Computed values

## O-site vacancy in a low-density amorphous InGaZnO$_4$ model (5.24 g/cm³), number of atoms: 168, sample index: 1
DD-PBE0 results
remark: a learned potential made the glass; not checked against measurements
depth of the thermodynamic transition level ε(+2/0) below the CBM, using the most stable site for each charge: 0.72 eV